Simulation summary

* α-Ta2C, partner: sapphire(0001): DFT-r2SCAN W_ad on α-Al2O3(0001) (r2SCAN) 1.05 J m⁻², W_ad/W_coh on α-Al2O3(0001) (r2SCAN) 0.17, r2SCAN interface energy with α-Al2O3(0001) 3.96 J m⁻²
* Fm-3m LiF(100) on Fm-3m BaF2(110): r²SCAN+rVV10 with HSE06 band edges valence band offset E_v(LiF) − E_v(BaF2) -0.243 eV, conduction band offset E_c(LiF) − E_c(BaF2) 2.77 eV
* film of NaCl-type sodium iodide (100) on tetragonal Cu2HgSiTe4 (001): r²SCAN+rVV10 work of separation per unit area 0.334 J m⁻², minimum atom–atom distance between film and substrate 2.78 Å, interfacial dipole shift -0.671 eV
* amorphous Ba2Y2O5 on 4H-SiC: r²SCAN with hybrid band edges (remark: a learned potential made the glass) ΔE_v (hole barrier) 1.88 eV
* Cmce FeSi2(010) on R3m KBrO3(11-20): r²SCAN+rVV10 with HSE06 band edges valence band offset E_v(FeSi2) − E_v(KBrO3) 1.80 eV, conduction band offset E_c(FeSi2) − E_c(KBrO3) -1.36 eV
* cubic sodium bromide (100)/tetragonal barium calcium tungstate (001) junction: r²SCAN+rVV10 with HSE06 band edges valence band offset E_v(NaBr) − E_v(Ba2CaWO6) -0.380 eV, conduction band offset E_c(NaBr) − E_c(Ba2CaWO6) 0.712 eV
* film of tetragonal tin dioxide (110) on orthorhombic red lead (100): r²SCAN+rVV10 work of separation per unit area 0.920 J m⁻², minimum atom–atom distance between film and substrate 2.02 Å, interfacial dipole shift 0.896 eV
* film of face-centered cubic platinum (111) on body-centered cubic niobium (100), fit 2: r²SCAN+rVV10 work of separation per unit area 5.39 J m⁻², minimum atom–atom distance between film and substrate 2.54 Å, contact potential difference Φ(Pt) − Φ(Nb) 2.24 eV